At the r²SCAN+rVV10 level, Ba2CuTe2F2 in P-4m2 shows a L* of 43, a CIELAB a* (+ red, − green) of 12, a CIELAB b* (+ yellow, − blue) of -8 and a chroma (C*ab) of 15.

According to DFT (r2SCAN), monoclinic RhCu2Zn6 in #12 has a L* of 83, a CIELAB a* (+ red, − green) of 0.00, a CIELAB b* (+ yellow, − blue) of 0.00 and a chroma (C*ab) of 0.00.